ScZrAsTe3 (space group Pmmm)
functional: r²SCAN
magnetic moment: 0.00 μB/atom

ScRhTiO6 (space group P312)
functional: r2SCAN+U
magnetic moment: 0.00 μB/atom

CrRh$_3$O$_6$ (space group #14)
functional: r2SCAN+U
magnetic moment: 0.00 μB/atom

LaCu5Si (space group Pnma)
functional: r²SCAN
magnetic moment: 0.00 μB/atom

Na$_2$Sn$_3$S$_4$ (space group #166)
functional: r2SCAN+rVV10
magnetic moment: 0.00 μB/atom

Fe2OCl4 (space group P21/m)
functional: r2SCAN+U+rVV10
magnetic moment: 0.00 μB/atom

Mn$_5$S$_8$ (space group #216)
functional: r2SCAN+rVV10
magnetic moment: 0.69 μB/atom

Sc$_2$Si$_5$Sb$_3$ (space group #63)
functional: r2SCAN+rVV10
magnetic moment: 0.00 μB/atom